LAK on r2SCAN geometries predicts that a Zn atom (bonded to 4 O at 1.85 to 2.13 Å) in In-Ga-Zn oxide (amorphous, 2:2:1 metal atomic ratio) (undefected host, quenched structure no. 1) (remark: such values missed their lab check; a learned potential made the glass) has an electric quadrupole interaction constant C_Q(⁶⁷Zn) of 35.0 MHz.
r2SCAN meta-GGA gives a Zn atom (neighbours O at 1.96, 1.97 and 1.99 Å; H at 1.70 Å; nearest metal Ga at 2.98 Å; 1.7 Å from the defect) at an O vacancy holding two H (charge +2; as one H on metal and a hydroxyl; the missing O was bonded to 1 In, 1 Ga and 2 Zn; nearest metals Zn at 1.7 Å, Ga at 2.0 Å, Zn at 2.1 Å, In at 3.0 Å and Ga at 3.4 Å) in In-Ga-Zn oxide (amorphous, 3:1:2 metal atomic ratio) (remark: such values missed their lab check; a learned potential made the glass; includes a lasting rearrangement of the glass) an electric quadrupole interaction constant C_Q(⁶⁷Zn) of -5.4 MHz and a quadrupole asymmetry parameter η of 0.49.